tetragonal stannous oxide, sheet, thickness of 4 layers; vdW-DF-C09; ionization potential (IP): 4.1 eV [experiment: SnO (P4/nmm): ionisation energy = 4.65 eV (film, p-type, measured in air, photoelectron spectroscopy in air)]
InGa₂Sb₃ in I4̄m2, (100) surface, t_film = 8.8 Å; DFT (r2SCAN); ionization potential (IP): 4.7 eV